| Crystal | Case | Theory | Remark | Energy of the +1/0 charge transition level above the valence-band maximum of silicon [eV] | E$_{CBM}$(Si) − ε(+1/0) [eV] |
|---|---|---|---|---|---|
| Si vacancy close to the interface of a Si$_{0.5}$Ge$_{0.5}$ epilayer pseudomorphically strained to Si(001) | depth 7.5 Å in Si (interface 1), site coordinated by 4 Si | HSE | one site in one model; one charge is only metastable; this method missed its lab check | 0.15 | 0.97 |